PdInNiSn2 (P3m1), at the lattice parameters of PdAuNiSn2 by DFT-HSE06 (remark: without LO-TO splitting) → maximum zone-center phonon frequency (no LO-TO splitting) 188 cm^-1
Sc4Sb3Se (Cmmm) by DFT-r2SCAN (remark: without LO-TO splitting) → maximum zone-center phonon frequency (no LO-TO splitting) 251 cm^-1